tetragonal Cu3TaTe4 (copper tantalum telluride) (space group #121) / r2SCAN+rVV10 / formation energy from the elements: -0.07 eV atom⁻¹
hexagonal Lu-Pt compound Lu5Pt3 (space group #193) / DFT-r2SCAN / formation energy from the elements: -1.11 eV atom⁻¹
monoclinic Zr4Zn2O (zirconium zinc oxide) (space group #12) / DFT-r2SCAN / formation energy from the elements: -1.02 eV atom⁻¹
orthorhombic Mg-Pd-Au compound Mg3Pd3Au2 (space group #55) / DFT-r2SCAN / formation energy from the elements: -0.62 eV atom⁻¹
triclinic Sr16Y7Bi8RhO48 (space group #2) / r2SCANh / formation energy from the elements: -2.56 eV atom⁻¹
CeIrCd2 (space group Cmcm) / DFT-r2SCAN / formation energy from the elements: -0.48 eV atom⁻¹
tetragonal LaMgGeSi (space group #141) / DFT-r2SCAN / formation energy from the elements: -0.69 eV atom⁻¹
tetragonal Ir-Sn compound Ir5Sn7 (space group #107) / DFT-r2SCAN / formation energy from the elements: -0.27 eV atom⁻¹
orthorhombic Ti-Pd compound Ti5Pd (space group #65) / r2SCAN+rVV10 / formation energy from the elements: -0.18 eV atom⁻¹
monoclinic CuPdF4 (copper palladium fluoride) (space group #12) / DFT-r2SCAN / formation energy from the elements: -1.62 eV atom⁻¹
NiCu15 (space group P-6m2) / DFT-r2SCAN / formation energy from the elements: 0.02 eV atom⁻¹
K2Y2B2P4O16(OH)2 (space group P-1) / DFT-r2SCAN / formation energy from the elements: -2.68 eV atom⁻¹
cubic Ga7AlP8 (gallium aluminum phosphide) (space group #216) / r2SCAN+rVV10 / formation energy from the elements: -0.53 eV atom⁻¹
cubic La3SbO (space group #221) / r2SCAN+rVV10 / formation energy from the elements: -1.80 eV atom⁻¹
wurtz-kesterite Ag2ZnSiS4 / DFT-r2SCAN / formation energy from the elements: -0.61 eV atom⁻¹
orthorhombic La3AlTe6 (lanthanum aluminum telluride) (space group #36) / DFT-r2SCAN / formation energy from the elements: -1.54 eV atom⁻¹